Calculated properties

[HSE06] KYCu2B2S6 (P-3): net moment = 0.00 μB per atom
[r2SCAN+rVV10] monoclinic BeCs2GeTe4 (#15): net moment = 0.00 μB per atom
[HSE06] rhombohedral ScTlTe2 (#166): net moment = 0.00 μB per atom
[r2SCAN] tetragonal TlLiS (#129): net moment = 0.00 μB per atom